Calculated properties

Compound	Space group	Case	Functional	Remark	Surface energy [J/m²]
HfSiO4	I41/amd	(110) surface, 4.6 Å film	PBE	doubtful: it includes the strain energy of another functional's geometry	1.17
(11-20)-oriented MoHfCN surface	P3m1	slab thickness = 4.4 Å	PBE	doubtful: it includes the strain energy of another functional's geometry	2.70
CsRbGa2S4	C2	(100) surface, 7.1 Å film	PBE	-	0.12
Hf4ZrN5	Immm	(010) surface, 4.5 Å film	r²SCAN	doubtful: it includes the strain energy of another functional's geometry	1.69